Calculated properties

1. h-BN in P63/mmc, N on B's site, at the measured lattice, charge +1, spin 1/2, about D3h symmetry, nucleus: B with 3 N at 1.42 to 1.48 Å, 2.5 Å from the atom with the most spin, mean of 6 alike: HSE06 (remark: in a test radical the isotropic part was over 25% off the all-electron value) boron-11 hyperfine tensor eigenvalue closest to zero -2.02 MHz, intermediate-magnitude principal value of the ¹¹B hyperfine tensor -3.82 MHz, boron-11 HFC principal value (largest in magnitude) -5.02 MHz, core contribution to A_iso(¹¹B) -0.34 MHz